Within HSE06+D3, triclinic C6F8O4 [P-1] (+1.5% uniaxial strain along [100]) is found to have a longest distance from O to its first shell of neighbours of 1.382 Å.
Within MACE-MPA-0 (machine-learned potential), GaAl2BP4 [Imm2] is found to have an energy of formation of -0.1 eV/atom.